Calculated properties

- gas-phase reaction InMe2(NMe2) → InHMe2 + MeN=CH2: PBE0-D3(BJ) (remark: not checked against measurements) one-step enthalpy of the transition state relative to the reactants at 298 K 139.7 kJ/mol, ΔS^‡ for one step at 298 K, 1 bar 2 J/(mol K)